Relaxed structures from a DFT study of a neutral Bi atom on Si's site in H-covered Si(001)-2×1, strained by −3.0% in its plane

They can include metastable forms, forms that only their symmetry keeps from distorting, and reference structures, such as a clean host or a free molecule. Many lattices were held, and may come from another functional. Learned potentials proposed many of the starting structures, and made any amorphous part.

A slab (1 Bi, 48 H and 223 Si atoms, net moment 1 μB), relaxed in r2SCAN+rVV10 with the first 64 atoms held:
272
Lattice="14.9135 0 0 0 14.9135 0 0 0 32.5" pbc="T T F"
H 1.111 1.864 6
H 2.618 1.864 6
H 4.839 1.864 6
H 6.346 1.864 6
H 8.568 1.864 6
H 10.074 1.864 6
H 12.296 1.864 6
H 13.803 1.864 6
H 1.111 5.593 6
H 2.618 5.593 6
H 4.839 5.593 6
H 6.346 5.593 6
H 8.568 5.593 6
H 10.074 5.593 6
H 12.296 5.593 6
H 13.803 5.593 6
H 1.111 9.321 6
H 2.618 9.321 6
H 4.839 9.321 6
H 6.346 9.321 6
H 8.568 9.321 6
H 10.074 9.321 6
H 12.296 9.321 6
H 13.803 9.321 6
H 1.111 13.049 6
H 2.618 13.049 6
H 4.839 13.049 6
H 6.346 13.049 6
H 8.568 13.049 6
H 10.074 13.049 6
H 12.296 13.049 6
H 13.803 13.049 6
Si 0 1.864 6.993
Si 3.728 1.864 6.993
Si 7.457 1.864 6.993
Si 11.185 1.864 6.993
Si 0 5.593 6.993
Si 3.728 5.593 6.993
Si 7.457 5.593 6.993
Si 11.185 5.593 6.993
Si 0 9.321 6.993
Si 3.728 9.321 6.993
Si 7.457 9.321 6.993
Si 11.185 9.321 6.993
Si 0 13.049 6.993
Si 3.728 13.049 6.993
Si 7.457 13.049 6.993
Si 11.185 13.049 6.993
Si 0 0 8.38
Si 3.728 0 8.38
Si 7.457 0 8.38
Si 11.185 0 8.38
Si 0 3.728 8.38
Si 3.728 3.728 8.38
Si 7.457 3.728 8.38
Si 11.185 3.728 8.38
Si 0 7.457 8.38
Si 3.728 7.457 8.38
Si 7.457 7.457 8.38
Si 11.185 7.457 8.38
Si 0 11.185 8.38
Si 3.728 11.185 8.38
Si 7.457 11.185 8.38
Si 11.185 11.185 8.38
Si 1.864 3.729 9.763
Si 5.592 3.727 9.769
Si 9.321 3.726 9.763
Si 13.05 3.728 9.769
Si 1.864 7.458 9.763
Si 5.592 7.459 9.769
Si 9.322 7.458 9.762
Si 13.049 7.457 9.768
Si 1.863 11.192 9.761
Si 5.593 11.188 9.769
Si 9.32 11.187 9.764
Si 13.051 11.19 9.767
Si 1.863 14.909 9.761
Si 5.592 14.911 9.769
Si 9.321 14.911 9.763
Si 13.05 14.908 9.766
Si 1.857 1.859 11.14
Si 9.323 1.861 11.147
Si 1.863 5.593 11.148
Si 9.325 5.593 11.145
Si 1.856 9.328 11.14
Si 9.321 9.323 11.146
Si 5.592 1.861 11.158
Si 13.058 1.858 11.151
Si 5.589 5.593 11.156
Si 13.053 5.593 11.159
Si 5.59 9.324 11.158
Si 13.057 9.327 11.151
Si 5.591 13.05 11.163
Si 9.321 13.049 11.153
Si 13.048 13.049 11.164
Si 1.865 13.051 11.153
Si 3.712 1.848 12.526
Si 11.19 1.847 12.526
Si 0.007 1.861 12.543
Si 7.464 1.859 12.54
Si 0.007 5.594 12.546
Si 3.721 5.593 12.54
Si 7.464 5.594 12.533
Si 11.182 5.593 12.54
Si 0.006 9.324 12.543
Si 3.71 9.338 12.527
Si 7.462 9.326 12.539
Si 11.189 9.337 12.526
Si 3.722 13.05 12.548
Si 11.178 13.048 12.548
Si 0.006 13.051 12.545
Si 7.462 13.051 12.545
Si 0.011 0 13.935
Si 3.715 0 13.937
Si 7.467 0.001 13.937
Si 0.012 3.727 13.931
Si 3.694 3.71 13.905
Si 7.469 3.731 13.92
Si 11.199 3.71 13.904
Si 0.013 7.46 13.933
Si 3.694 7.475 13.906
Si 7.468 7.456 13.921
Si 11.2 7.476 13.905
Si 0.009 11.187 13.933
Si 3.713 11.186 13.937
Si 7.465 11.186 13.934
Si 11.174 11.184 13.937
Si 11.176 14.911 13.936
Si 1.863 -0.001 15.349
Si 5.592 -0.001 15.305
Si 1.863 3.725 15.346
Si 5.572 3.684 15.257
Si 9.344 3.681 15.298
Si 13.053 3.724 15.301
Si 1.863 7.462 15.348
Si 5.572 7.503 15.258
Si 9.344 7.501 15.299
Si 13.053 7.461 15.304
Si 1.86 11.189 15.347
Si 5.591 11.188 15.302
Si 9.317 11.186 15.345
Si 13.049 11.187 15.303
Si 9.321 14.909 15.346
Si 13.051 14.911 15.305
Si 5.38 5.594 16.528
Si 9.537 5.59 16.582
Si 1.861 1.864 16.746
Si 5.581 1.86 16.692
Si 13.053 1.862 16.684
Si 1.844 5.592 16.742
Si 13.076 5.592 16.679
Si 1.86 9.325 16.746
Si 5.581 9.327 16.692
Si 13.053 9.324 16.685
Si 1.862 13.049 16.75
Si 5.59 13.049 16.689
Si 9.321 13.046 16.748
Si 13.05 13.048 16.688
Si 9.327 1.858 16.75
Si 9.327 9.326 16.75
Si 7.423 1.812 18.1
Si 3.75 1.86 18.111
Si 11.222 1.857 18.105
Si 14.882 1.862 18.109
Si 3.715 5.596 18.123
Bi 7.429 5.59 18.11
Si 11.268 5.593 18.12
Si 14.885 5.591 18.118
Si 3.75 9.332 18.111
Si 11.221 9.331 18.105
Si 14.882 9.323 18.11
Si 7.423 9.367 18.1
Si 7.425 13.044 18.106
Si 11.216 13.049 18.105
Si 14.882 13.047 18.11
Si 3.757 13.051 18.109
Si 3.772 -0.001 19.503
Si 14.867 -0.001 19.498
Si 3.772 3.722 19.501
Si 11.236 3.718 19.495
Si 14.869 3.723 19.502
Si 3.772 7.471 19.5
Si 11.236 7.469 19.493
Si 14.868 7.46 19.5
Si 3.77 11.192 19.506
Si 7.407 11.204 19.514
Si 11.229 11.189 19.501
Si 14.865 11.184 19.501
Si 7.408 14.887 19.511
Si 11.231 14.91 19.498
Si 7.411 3.512 19.665
Si 7.411 7.668 19.665
Si 1.861 0 20.802
Si 1.863 3.727 20.806
Si 1.863 7.462 20.805
Si 1.859 11.187 20.805
Si 9.323 11.184 20.807
Si 9.324 14.91 20.804
Si 9.366 3.703 20.851
Si 9.366 7.479 20.851
Si 13.048 -0.001 20.973
Si 5.548 3.705 21.033
Si 13.049 3.724 20.977
Si 5.546 7.483 21.033
Si 13.049 7.459 20.976
Si 5.583 11.188 20.987
Si 13.046 11.184 20.975
Si 5.585 14.911 20.985
Si 9.345 1.837 22.198
Si 1.868 1.861 22.165
Si 1.863 5.595 22.159
Si 9.314 5.59 22.173
Si 1.866 9.326 22.167
Si 9.346 9.344 22.2
Si 9.317 13.048 22.164
Si 1.856 13.051 22.163
Si 5.573 1.839 22.439
Si 13.048 1.859 22.398
Si 5.59 5.594 22.419
Si 13.045 5.592 22.39
Si 5.574 9.348 22.441
Si 13.046 9.323 22.399
Si 13.04 13.049 22.391
Si 5.582 13.051 22.41
Si 11.111 1.846 23.708
Si 0.092 1.866 23.67
Si 3.616 1.851 23.705
Si 7.553 1.86 23.686
Si 0.088 5.596 23.667
Si 3.624 5.593 23.682
Si 7.55 5.594 23.69
Si 11.094 5.588 23.675
Si 0.09 9.325 23.672
Si 3.616 9.334 23.706
Si 7.553 9.327 23.688
Si 11.111 9.331 23.712
Si 3.62 13.049 23.683
Si 11.088 13.045 23.673
Si 0.08 13.053 23.668
Si 7.547 13.051 23.678
Si 0.645 -0.001 24.94
Si 0.656 3.732 24.935
Si 3.048 3.73 24.949
Si 8.131 3.725 24.946
Si 10.523 3.725 24.945
Si 0.655 7.459 24.937
Si 3.046 7.455 24.95
Si 8.129 7.46 24.949
Si 10.522 7.45 24.946
Si 0.643 11.192 24.94
Si 3.032 11.197 24.96
Si 8.129 11.193 24.951
Si 10.522 11.196 24.962
Si 3.034 14.901 24.959
Si 8.128 14.909 24.951
Si 10.521 14.896 24.96
H 0.049 0.003 26.307
H 0.068 3.735 26.306
H 3.623 3.738 26.325
H 7.551 3.731 26.321
H 11.099 3.742 26.321
H 3.622 7.444 26.326
H 11.098 7.429 26.323
H 0.067 7.456 26.308
H 7.55 7.456 26.323
H 0.047 11.193 26.308
H 3.609 11.204 26.336
H 7.543 11.199 26.323
H 11.097 11.225 26.338
H 3.61 14.892 26.335
H 7.542 14.906 26.323
H 11.097 14.868 26.336

A slab (1 Bi, 48 H and 223 Si atoms, net moment 1 μB), relaxed in r2SCAN+rVV10 with the first 64 atoms held:
272
Lattice="14.9135 0 0 0 14.9135 0 0 0 32.5" pbc="T T F"
H 1.111 1.864 6
H 2.618 1.864 6
H 4.839 1.864 6
H 6.346 1.864 6
H 8.568 1.864 6
H 10.074 1.864 6
H 12.296 1.864 6
H 13.803 1.864 6
H 1.111 5.593 6
H 2.618 5.593 6
H 4.839 5.593 6
H 6.346 5.593 6
H 8.568 5.593 6
H 10.074 5.593 6
H 12.296 5.593 6
H 13.803 5.593 6
H 1.111 9.321 6
H 2.618 9.321 6
H 4.839 9.321 6
H 6.346 9.321 6
H 8.568 9.321 6
H 10.074 9.321 6
H 12.296 9.321 6
H 13.803 9.321 6
H 1.111 13.049 6
H 2.618 13.049 6
H 4.839 13.049 6
H 6.346 13.049 6
H 8.568 13.049 6
H 10.074 13.049 6
H 12.296 13.049 6
H 13.803 13.049 6
Si 0 1.864 6.993
Si 3.728 1.864 6.993
Si 7.457 1.864 6.993
Si 11.185 1.864 6.993
Si 0 5.593 6.993
Si 3.728 5.593 6.993
Si 7.457 5.593 6.993
Si 11.185 5.593 6.993
Si 0 9.321 6.993
Si 3.728 9.321 6.993
Si 7.457 9.321 6.993
Si 11.185 9.321 6.993
Si 0 13.049 6.993
Si 3.728 13.049 6.993
Si 7.457 13.049 6.993
Si 11.185 13.049 6.993
Si 0 0 8.38
Si 3.728 0 8.38
Si 7.457 0 8.38
Si 11.185 0 8.38
Si 0 3.728 8.38
Si 3.728 3.728 8.38
Si 7.457 3.728 8.38
Si 11.185 3.728 8.38
Si 0 7.457 8.38
Si 3.728 7.457 8.38
Si 7.457 7.457 8.38
Si 11.185 7.457 8.38
Si 0 11.185 8.38
Si 3.728 11.185 8.38
Si 7.457 11.185 8.38
Si 11.185 11.185 8.38
Si 1.865 0.001 9.765
Si 5.591 0.001 9.771
Si 9.323 -0.001 9.765
Si 13.049 -0.001 9.771
Si 1.865 3.728 9.768
Si 5.585 3.708 9.758
Si 9.329 3.706 9.752
Si 13.049 3.727 9.774
Si 1.865 7.457 9.768
Si 5.594 7.458 9.767
Si 9.32 7.456 9.761
Si 13.048 7.456 9.775
Si 1.864 11.187 9.767
Si 5.585 11.208 9.758
Si 9.329 11.206 9.753
Si 13.049 11.185 9.774
Si 5.551 5.575 11.131
Si 9.365 5.573 11.118
Si 5.549 9.341 11.129
Si 9.362 9.339 11.12
Si 1.864 1.863 11.155
Si 5.591 1.859 11.172
Si 9.326 1.857 11.16
Si 13.052 1.862 11.166
Si 1.861 5.593 11.156
Si 13.052 5.591 11.167
Si 1.86 9.322 11.155
Si 13.05 9.32 11.168
Si 13.051 13.05 11.166
Si 1.863 13.052 11.154
Si 5.59 13.056 11.172
Si 9.325 13.055 11.16
Si 7.465 5.387 12.402
Si 7.46 9.529 12.402
Si 7.465 1.841 12.551
Si 0.007 1.863 12.552
Si 3.72 1.86 12.553
Si 11.184 1.859 12.554
Si 0.007 5.591 12.555
Si 3.714 5.584 12.56
Si 11.186 5.584 12.56
Si 0.005 9.322 12.554
Si 3.713 9.331 12.558
Si 11.185 9.328 12.562
Si 0.007 13.051 12.551
Si 3.718 13.055 12.553
Si 7.465 13.074 12.552
Si 11.183 13.053 12.553
Si 0.012 0 13.943
Si 3.715 0.001 13.948
Si 11.178 -0.001 13.949
Si 0.014 3.726 13.942
Si 3.71 3.721 13.945
Si 11.183 3.72 13.946
Si 0.011 7.457 13.939
Si 3.667 7.458 13.936
Si 11.221 7.455 13.94
Si 0.013 11.188 13.942
Si 3.709 11.194 13.945
Si 11.182 11.192 13.947
Si 7.469 0.001 13.958
Si 7.471 3.681 13.96
Bi 7.473 7.458 13.961
Si 7.469 11.234 13.961
Si 5.589 0.002 15.318
Si 13.053 -0.001 15.316
Si 5.584 3.725 15.312
Si 13.057 3.726 15.316
Si 13.074 7.457 15.326
Si 5.583 11.191 15.313
Si 13.056 11.187 15.316
Si 1.862 0.001 15.359
Si 9.326 -0.001 15.362
Si 1.861 3.727 15.362
Si 9.333 3.723 15.359
Si 1.84 7.458 15.369
Si 1.86 11.189 15.361
Si 9.333 11.189 15.359
Si 5.377 7.46 15.484
Si 9.542 7.453 15.535
Si 5.592 1.865 16.701
Si 13.054 1.862 16.698
Si 5.572 5.548 16.748
Si 13.055 5.587 16.701
Si 13.053 9.327 16.702
Si 13.052 13.05 16.699
Si 5.59 13.052 16.702
Si 1.864 1.863 16.76
Si 9.326 1.862 16.764
Si 9.347 5.543 16.815
Si 1.863 5.588 16.762
Si 1.862 9.328 16.762
Si 5.571 9.369 16.75
Si 9.346 9.366 16.814
Si 1.863 13.052 16.76
Si 9.324 13.05 16.764
Si 3.758 1.867 18.121
Si 7.427 1.865 18.118
Si 11.223 1.864 18.121
Si 14.884 1.863 18.121
Si 7.428 5.593 18.135
Si 14.884 5.588 18.125
Si 7.427 9.32 18.136
Si 14.883 9.324 18.125
Si 7.425 13.047 18.118
Si 11.221 13.049 18.121
Si 14.883 13.049 18.121
Si 3.755 13.052 18.122
Si 3.737 5.574 18.152
Si 11.246 5.573 18.153
Si 3.736 9.342 18.152
Si 11.245 9.342 18.153
Si 3.774 0.002 19.51
Si 7.411 -0.001 19.507
Si 11.234 0 19.51
Si 14.868 -0.001 19.511
Si 3.765 3.713 19.534
Si 7.412 3.722 19.516
Si 11.247 3.711 19.534
Si 14.868 3.723 19.515
Si 3.773 7.458 19.515
Si 7.412 7.456 19.523
Si 11.237 7.457 19.516
Si 14.869 7.456 19.509
Si 3.763 11.204 19.533
Si 7.41 11.19 19.517
Si 11.244 11.203 19.535
Si 14.867 11.189 19.515
Si 1.864 0.001 20.812
Si 9.322 -0.001 20.807
Si 1.856 3.721 20.827
Si 9.324 3.725 20.814
Si 1.862 7.457 20.814
Si 9.326 7.456 20.815
Si 1.854 11.194 20.827
Si 9.322 11.188 20.815
Si 5.593 0 20.984
Si 13.052 0 20.989
Si 5.594 3.725 20.993
Si 13.061 3.72 21.004
Si 5.59 7.456 20.991
Si 13.054 7.457 20.991
Si 5.592 11.188 20.993
Si 13.06 11.193 21.004
Si 1.857 1.857 22.18
Si 9.319 1.86 22.169
Si 1.862 5.593 22.172
Si 9.323 5.59 22.169
Si 1.861 9.321 22.171
Si 9.32 9.322 22.169
Si 1.857 13.058 22.179
Si 9.318 13.053 22.169
Si 5.593 1.861 22.408
Si 13.054 1.856 22.419
Si 5.593 5.591 22.408
Si 13.053 5.592 22.411
Si 5.592 9.322 22.407
Si 13.052 9.321 22.411
Si 5.592 13.053 22.407
Si 13.054 13.056 22.418
Si 0.094 1.858 23.699
Si 3.635 1.861 23.682
Si 7.55 1.862 23.681
Si 11.089 1.86 23.681
Si 0.095 5.594 23.687
Si 3.634 5.591 23.68
Si 7.552 5.594 23.68
Si 11.093 5.59 23.681
Si 0.095 9.321 23.687
Si 3.633 9.32 23.68
Si 7.55 9.322 23.68
Si 11.091 9.32 23.68
Si 3.634 13.05 23.681
Si 11.089 13.049 23.68
Si 0.094 13.057 23.698
Si 7.549 13.054 23.682
Si 8.124 0.001 24.95
Si 3.063 3.727 24.945
Si 8.126 3.728 24.943
Si 10.517 3.725 24.944
Si 3.063 7.455 24.945
Si 8.125 7.458 24.944
Si 10.517 7.455 24.943
Si 0.672 11.186 24.949
Si 3.063 11.184 24.944
Si 8.124 11.187 24.942
Si 10.516 11.184 24.943
Si 10.515 14.911 24.947
Si 0.676 0 24.968
Si 0.672 3.729 24.95
Si 0.671 7.457 24.951
Si 3.068 14.912 24.952
H 0.101 0.001 26.344
H 7.541 0.002 26.323
H 0.095 3.735 26.326
H 3.647 3.727 26.318
H 7.545 3.729 26.317
H 11.097 3.724 26.318
H 0.092 7.458 26.326
H 3.647 7.455 26.317
H 7.543 7.458 26.318
H 11.098 7.455 26.317
H 0.096 11.182 26.326
H 3.647 11.183 26.317
H 7.543 11.187 26.316
H 11.096 11.184 26.318
H 3.658 14.911 26.322
H 11.098 14.91 26.32

A slab (1 Bi, 47 H and 223 Si atoms), relaxed in r2SCAN+rVV10 with the first 64 atoms held:
271
Lattice="14.9135 0 0 0 14.9135 0 0 0 32.5" pbc="T T F"
H 1.111 1.864 6
H 2.618 1.864 6
H 4.839 1.864 6
H 6.346 1.864 6
H 8.568 1.864 6
H 10.074 1.864 6
H 12.296 1.864 6
H 13.803 1.864 6
H 1.111 5.593 6
H 2.618 5.593 6
H 4.839 5.593 6
H 6.346 5.593 6
H 8.568 5.593 6
H 10.074 5.593 6
H 12.296 5.593 6
H 13.803 5.593 6
H 1.111 9.321 6
H 2.618 9.321 6
H 4.839 9.321 6
H 6.346 9.321 6
H 8.568 9.321 6
H 10.074 9.321 6
H 12.296 9.321 6
H 13.803 9.321 6
H 1.111 13.049 6
H 2.618 13.049 6
H 4.839 13.049 6
H 6.346 13.049 6
H 8.568 13.049 6
H 10.074 13.049 6
H 12.296 13.049 6
H 13.803 13.049 6
Si 0 1.864 6.993
Si 3.728 1.864 6.993
Si 7.457 1.864 6.993
Si 11.185 1.864 6.993
Si 0 5.593 6.993
Si 3.728 5.593 6.993
Si 7.457 5.593 6.993
Si 11.185 5.593 6.993
Si 0 9.321 6.993
Si 3.728 9.321 6.993
Si 7.457 9.321 6.993
Si 11.185 9.321 6.993
Si 0 13.049 6.993
Si 3.728 13.049 6.993
Si 7.457 13.049 6.993
Si 11.185 13.049 6.993
Si 0 0 8.38
Si 3.728 0 8.38
Si 7.457 0 8.38
Si 11.185 0 8.38
Si 0 3.728 8.38
Si 3.728 3.728 8.38
Si 7.457 3.728 8.38
Si 11.185 3.728 8.38
Si 0 7.457 8.38
Si 3.728 7.457 8.38
Si 7.457 7.457 8.38
Si 11.185 7.457 8.38
Si 0 11.185 8.38
Si 3.728 11.185 8.38
Si 7.457 11.185 8.38
Si 11.185 11.185 8.38
Si 1.865 0 9.762
Si 5.592 0 9.769
Si 9.322 0 9.762
Si 13.048 0 9.769
Si 1.864 3.728 9.763
Si 5.592 3.728 9.769
Si 9.321 3.728 9.762
Si 13.049 3.728 9.769
Si 1.865 7.457 9.762
Si 5.592 7.457 9.769
Si 9.322 7.457 9.762
Si 13.048 7.457 9.768
Si 1.864 11.185 9.763
Si 5.592 11.185 9.769
Si 9.321 11.185 9.762
Si 13.049 11.185 9.769
Si 1.865 1.864 11.147
Si 9.322 1.864 11.146
Si 1.864 5.593 11.146
Si 9.321 5.593 11.146
Si 1.864 9.321 11.146
Si 9.32 9.321 11.146
Si 1.865 13.05 11.147
Si 9.321 13.049 11.146
Si 5.592 1.864 11.158
Si 13.048 1.864 11.158
Si 5.592 5.593 11.158
Si 13.048 5.593 11.158
Si 5.591 9.321 11.158
Si 13.048 9.321 11.158
Si 5.592 13.049 11.158
Si 13.048 13.05 11.158
Si 0.006 1.863 12.538
Si 3.722 1.864 12.54
Si 7.464 1.863 12.538
Si 11.178 1.864 12.54
Si 0.006 5.593 12.538
Si 3.721 5.593 12.54
Si 7.463 5.593 12.538
Si 11.178 5.593 12.54
Si 0.006 9.32 12.538
Si 3.721 9.32 12.54
Si 7.462 9.32 12.539
Si 11.177 9.321 12.54
Si 0.006 13.049 12.538
Si 3.722 13.049 12.54
Si 7.463 13.049 12.539
Si 11.178 13.05 12.54
Si 0.01 0 13.927
Si 3.719 0 13.928
Si 7.468 0 13.926
Si 11.174 0 13.927
Si 0.009 3.729 13.924
Si 3.715 3.729 13.926
Si 7.467 3.728 13.925
Si 11.172 3.729 13.927
Si 0.009 7.457 13.926
Si 3.716 7.457 13.928
Si 7.466 7.456 13.927
Si 11.172 7.457 13.927
Si 0.009 11.184 13.925
Si 3.715 11.185 13.926
Si 7.466 11.185 13.926
Si 11.171 11.185 13.926
Si 1.865 0 15.334
Si 5.595 0 15.294
Si 9.321 0 15.336
Si 13.049 0 15.294
Si 1.861 3.729 15.335
Si 5.591 3.729 15.291
Si 9.319 3.729 15.336
Si 13.048 3.729 15.291
Si 1.862 7.457 15.336
Si 5.591 7.457 15.293
Si 9.319 7.456 15.336
Si 13.048 7.457 15.292
Si 1.862 11.184 15.335
Si 5.591 11.185 15.291
Si 9.319 11.184 15.336
Si 13.048 11.185 15.29
Si 1.864 1.865 16.73
Si 5.595 1.866 16.672
Si 9.322 1.864 16.732
Si 13.05 1.866 16.671
Si 1.863 5.593 16.732
Si 5.592 5.592 16.671
Si 9.321 5.592 16.733
Si 13.049 5.593 16.671
Si 1.864 9.32 16.733
Si 5.592 9.321 16.671
Si 9.321 9.32 16.733
Si 13.049 9.322 16.67
Si 1.864 13.049 16.73
Si 5.595 13.048 16.672
Si 9.321 13.049 16.732
Si 13.05 13.048 16.671
Si 3.76 1.865 18.086
Si 7.428 1.868 18.091
Si 11.217 1.867 18.089
Si 14.883 1.864 18.088
Si 3.759 5.593 18.089
Si 7.425 5.593 18.09
Si 11.217 5.592 18.089
Si 14.881 5.593 18.09
Si 3.76 9.321 18.089
Si 7.425 9.321 18.09
Si 11.217 9.322 18.089
Si 14.881 9.321 18.089
Si 3.759 13.049 18.086
Si 7.427 13.047 18.091
Si 11.217 13.047 18.089
Si 14.883 13.05 18.088
Si 3.773 0 19.471
Si 7.413 0 19.474
Si 11.237 0 19.473
Si 14.87 0 19.476
Si 3.776 3.728 19.476
Si 7.416 3.732 19.481
Si 11.231 3.73 19.48
Si 14.87 3.728 19.475
Si 3.776 7.457 19.478
Si 7.41 7.457 19.478
Si 11.236 7.457 19.476
Si 14.868 7.457 19.479
Si 3.776 11.186 19.476
Si 7.416 11.183 19.481
Si 11.23 11.184 19.48
Si 14.87 11.186 19.475
Si 1.866 0 20.775
Si 9.326 0 20.768
Si 1.866 3.729 20.775
Si 9.323 3.738 20.787
Si 1.866 7.457 20.777
Si 9.325 7.457 20.771
Si 1.866 11.186 20.775
Si 9.323 11.176 20.787
Si 5.59 0.001 20.943
Si 5.594 3.729 20.95
Si 13.053 3.726 20.948
Si 5.594 11.186 20.95
Si 13.053 11.189 20.948
Si 13.052 0.001 20.951
Si 5.593 7.457 20.955
Si 13.051 7.457 20.955
Si 1.865 1.864 22.132
Si 9.324 1.862 22.127
Si 1.865 5.593 22.133
Si 9.326 5.609 22.144
Si 1.865 9.322 22.133
Si 9.325 9.305 22.144
Si 1.865 13.05 22.132
Si 9.324 13.053 22.127
Si 5.591 1.861 22.364
Si 13.051 1.864 22.37
Si 5.593 5.592 22.372
Si 13.051 5.588 22.368
Si 5.593 9.323 22.372
Si 13.051 9.327 22.368
Si 5.591 13.054 22.364
Si 13.051 13.05 22.369
Si 7.55 1.846 23.632
Si 0.095 1.864 23.645
Si 3.636 1.864 23.642
Si 11.091 1.863 23.641
Si 0.095 5.593 23.645
Si 3.635 5.593 23.645
Si 7.553 5.576 23.637
Si 11.096 5.59 23.649
Si 0.094 9.324 23.645
Si 3.635 9.322 23.645
Si 7.552 9.338 23.637
Si 11.096 9.324 23.649
Si 0.095 13.052 23.644
Si 3.636 13.051 23.642
Si 7.55 13.068 23.632
Si 11.092 13.051 23.641
Si 0.671 0.001 24.91
Si 3.062 0.001 24.907
Si 8.128 0 24.909
Si 10.518 0 24.907
Si 0.671 3.729 24.908
Si 3.063 3.728 24.907
Si 8.115 3.707 24.884
Si 10.507 3.724 24.905
Si 0.667 7.458 24.908
Si 3.059 7.458 24.908
Si 10.635 7.458 24.939
Si 0.67 11.188 24.908
Si 3.062 11.187 24.907
Si 8.115 11.207 24.884
Si 10.507 11.191 24.904
Bi 7.944 7.457 25.48
H 11.357 7.458 26.247
H 0.09 0.001 26.284
H 3.645 0.001 26.281
H 7.541 0 26.28
H 11.101 0.001 26.281
H 0.091 3.728 26.283
H 3.644 3.727 26.281
H 7.529 3.72 26.257
H 11.082 3.721 26.282
H 0.088 7.458 26.283
H 3.641 7.458 26.283
H 0.091 11.188 26.283
H 3.644 11.188 26.281
H 7.529 11.194 26.258
H 11.082 11.194 26.282
